compound  space group  case  method  remark  result
NbTiCAs  P$\bar{3}$m1  (11$\bar{2}$0) face, 6.5 Å thick  r2SCAN+D3(BJ)-ATM  -  density of electronic states g(E) within roughly 0.2 eV on either side of the Fermi level 0.409 states/eV per atom
AgInSn  F-43m  (110) surface, 4.7 Å film  WC  -  density of electronic states g(E) within roughly 0.2 eV on either side of the Fermi level 0.507 states/eV per atom
TiZr$_{2}$C$_{2}$  C2/m  (010) face, 9.3 Å thick  HSE12s  -  density of electronic states g(E) within roughly 0.2 eV on either side of the Fermi level 0.289 states/eV per atom
AlFeCrW  F$\bar{4}$3m  (110) face, 4.1 Å thick  HSEsol  -  density of electronic states g(E) within roughly 0.2 eV on either side of the Fermi level 0.531 states/eV per atom; spin polarization near the Fermi level 51.16 %; maximum local spin moment 3.200 Bohr magnetons
AgW$_{5}$  Cmmm  (100) face, 9.1 Å thick  WC  -  density of electronic states g(E) within roughly 0.2 eV on either side of the Fermi level 1.018 states/eV per atom
Fe$_{2}$BaSe$_{4}$  I4/m  (101) face, 12.9 Å thick  vdW-DF-cx  not the ground state; doubtful  density of electronic states g(E) within roughly 0.2 eV on either side of the Fermi level 1.115 states/eV per atom
Sn$_{3}$Nb$_{4}$  I4/mmm  (101) face, 3.5 Å thick  HISS  -  density of electronic states g(E) within roughly 0.2 eV on either side of the Fermi level 0.722 states/eV per atom
Co3PtNi2  -  (001) film, about 10 Å thick  HISS  doubtful: the run may have ended in a false, metastable or unconverged electronic or spin state  density of electronic states g(E) within roughly 0.2 eV on either side of the Fermi level 0.240 states/eV per atom; spin polarization near the Fermi level -3.92 %; maximum local spin moment 2.180 Bohr magnetons
MnSc$_{6}$As$_{2}$  P$\bar{6}$2m  (10$\bar{1}$0) face, 12.5 Å thick  r2SCAN  -  density of electronic states g(E) within roughly 0.2 eV on either side of the Fermi level 0.797 states/eV per atom
Pt$_{3}$Ca$_{4}$  R$\bar{3}$m  -  r2SCAN+SOC  -  density of electronic states g(E) within roughly 0.2 eV on either side of the Fermi level 0.327 states/eV per atom
Al$_{4}$Fe$_{5}$Si  P4/mmm  (110) face, 6.0 Å thick  vdW-DF2  -  density of electronic states g(E) within roughly 0.2 eV on either side of the Fermi level 1.148 states/eV per atom; spin polarization near the Fermi level -51.30 %; maximum local spin moment 1.717 Bohr magnetons
SmCu2Sn2  P4/nmm  (100) surface, 6.6 Å film  PBEsol  -  density of electronic states g(E) within roughly 0.2 eV on either side of the Fermi level 2.350 states/eV per atom; spin polarization near the Fermi level 74.76 %; maximum local spin moment 5.714 Bohr magnetons
Ir2Rh  Immm  (001) surface, 12.1 Å film  r2SCAN  -  density of electronic states g(E) within roughly 0.2 eV on either side of the Fermi level 1.309 states/eV per atom
Al$_{4}$NiRh$_{2}$  R$\bar{3}$m  (0001) face, 20.0 Å thick  HISS  -  density of electronic states g(E) within roughly 0.2 eV on either side of the Fermi level 0.234 states/eV per atom
Al$_{3}$AgY$_{4}$  P4/mmm  (110) face, 12.6 Å thick  HSE06  -  density of electronic states g(E) within roughly 0.2 eV on either side of the Fermi level 0.500 states/eV per atom
AlIr$_{2}$ZrCa  I$\bar{4}$m2  (100) face, 6.3 Å thick  PBEsol  doubtful  density of electronic states g(E) within roughly 0.2 eV on either side of the Fermi level 0.582 states/eV per atom
ScGeTe  P4/nmm  -  HSEsol  -  density of electronic states g(E) within roughly 0.2 eV on either side of the Fermi level 0.373 states/eV per atom
MoVNb$_{2}$  Fm$\bar{3}$m  (110) face, 4.5 Å thick  BLYP  -  density of electronic states g(E) within roughly 0.2 eV on either side of the Fermi level 1.629 states/eV per atom
In$_{5}$Ge  -  film, in (010) orientation,, about 8 Å thick, with aluminum in place of the outermost indium  HSE06  -  density of electronic states g(E) within roughly 0.2 eV on either side of the Fermi level 0.344 states/eV per atom
elemental tin  -  film, in (110) orientation,, about 8 Å thick, with bismuth in place of the outermost tin  r2SCAN  -  density of electronic states g(E) within roughly 0.2 eV on either side of the Fermi level 0.416 states/eV per atom
MgSc2Hf  R-3m  -  r2SCAN+SOC  -  density of electronic states g(E) within roughly 0.2 eV on either side of the Fermi level 1.193 states/eV per atom; average electron speed at the Fermi level 1.801 10⁵ m/s
CuAg$_{2}$Mg  -  film, in (110) orientation,, about 11 Å thick, with lithium in place of the outermost silver  BEEF-vdW  doubtful  density of electronic states g(E) within roughly 0.2 eV on either side of the Fermi level 0.439 states/eV per atom
InNi$_{3}$  I4/mmm  (100) face, 3.8 Å thick  PBEsol  -  density of electronic states g(E) within roughly 0.2 eV on either side of the Fermi level 1.448 states/eV per atom; spin polarization near the Fermi level -43.81 %; maximum local spin moment 0.494 Bohr magnetons
Cu$_{2}$Mg$_{5}$Ca  Immm  -  r2SCAN+rVV10  -  density of electronic states g(E) within roughly 0.2 eV on either side of the Fermi level 0.444 states/eV per atom